Crystal & Symmetry & Case & Functional & Remark & Result \\
\hline
single interstitial Ga atom in a-Al2O3 & - & net charge +1, mean of the cells & r2SCAN & a learned potential made the glass & Bader charge of Ga at the highest-energy point of the migration path 0.68 e; N↑ − N↓ at the saddle point of migration 0 μ_B; Ga nearest-neighbor distance at the top of the migration barrier 1.83 angstrom; strain energy of the amorphous host at the migration saddle point 4.39 eV \\
MeCHO adsorbed on Si(100)-(2×1), with one OH and one H on each dimer, and every OH on the same side of the row & - & non-dissociative adsorption, θ = 0.85 nm⁻² & RPBE-D3//r²SCAN+rVV10 & not checked against measurements; at best metastable, as a reacted form is lower in r2SCAN+rVV10 & electronic adsorption energy ΔE_ads, exothermic negative -0.51 eV \\
gaseous NbI & - & name: niobium monoiodide & ωB97X-D3(BJ) & - & zero-point energy E_ZP 0.015 eV; harmonic vibrational frequency 242 cm-1 \\
gas-phase bond fission of LuF2 yielding LuF + F & - & - & ωB97M-V//ωB97X-D3(BJ) & not checked against measurements & D_0 5.64 eV \\
gas-phase reaction In(NEt2) → In + NEt2 & - & - & a collision-limit estimate on ωB97M(2)//PBE0-D3(BJ) & not checked against measurements; spin-orbit coupling is treated only roughly & log10 k_∞ (s⁻¹), upper bound, 200 °C -10.8; log10 k_∞ (s⁻¹), upper bound, 300 °C -6.0; log10 k_∞ (s⁻¹), upper bound, 400 °C -2.7 \\
SiClI2(ads) → SiI2(ads) + Cl(ads) on Si-terminated NiSi2(111) & - & - & harmonic transition-state theory on RPBE//rev-vdW-DF2 & a reactant or product has no intact minimum & log10 of the forward rate coefficient in s⁻¹ at 200 °C 5.6; log10 of the forward rate coefficient in s⁻¹ at 300 °C 6.9; log10 of the forward rate coefficient in s⁻¹ at 400 °C 7.8 \\
isolated neutral B–Sc diatomic system & - & lowest electronic state found, relative to the separated-atom limit & scalar-relativistic CCSD(T) & not checked against measurements & interatomic potential at 0.8 Å 61.18 eV; interatomic potential at 0.9 Å 35.58 eV; interatomic potential at 1 Å 21.01 eV; interatomic potential at 1.1 Å 12.79 eV; interatomic potential at 1.2 Å 8.059 eV; interatomic potential at 1.3 Å 5.129 eV \\
α-quartz SiO2 & P3221 & Hg_Si center, spin magnetic moments of 0 and 1 μB in charge states 0 and -1, respectively, metastable in charge state 0 & HISS & - & mass-weighted atomic displacement between the relaxed 0 and -1 charge states 10.82 amu^½ Å; maximum atomic displacement between charge states 0 and -1 0.61 angstrom \\
gaseous CoMe & - & name: methylcobalt & ωB97M-V//ωB97X-D3(BJ) & - & ground-state multiplicity 3 \\
vacancy-compensated Sr-doped Pca2₁ HfO2, Sr on 3.12% of cation sites and vacancies on 1.56% of O sites & - & (111) film, +3% biaxial strain, Hf31SrO63 SQS cell, homogeneous polarization switching via Pbcm with O crossing the cation planes & r²SCAN+rVV10 & not checked against measurements & activation barrier for ferroelectric switching 173.1 meV per formula unit; total energy change on polarization reversal with the dopant configuration frozen -2.4 meV per formula unit; ½ΔP on switching, c-axis component 74.0 μC/cm2; projection of the spontaneous electric polarisation onto the film normal 41.6 μC/cm2 \\
pristine Al(111) & - & surface Al atom (bonded to 6 Al, and to Cl of the adsorbate; 0.4 Å above the adsorbate-free surface's top heavy atom) beside intact adsorbed MoO2Cl2, 0.91 nm⁻² coverage & r²SCAN on r²SCAN+rVV10 geometries & partly dissociated, with a bond stretched by over 18%; at best metastable, as a reacted form is lower & ground-state Bader charge of Al 0.57 e; Al Bader charge (core-hole state, incl. hole charge) -0.57 e \\
amorphous MgSiO3 & - & reaction Si-O + NH3 → Si-NH2 + H-O of one molecule with one Si-O bond, at one 1.63 Å bond picked as typical, with the attacked Si bonded to 4 O, and the leaving O to 2 Si at an angle of 125° to the bond & r²SCAN+rVV10 & not checked against measurements; a learned potential made the glass; other bonds change too; the search is unsure in glasses with a metal & initial-state energy (molecule next to the bond) referenced to the free gas and the bare glass -1.10 eV \\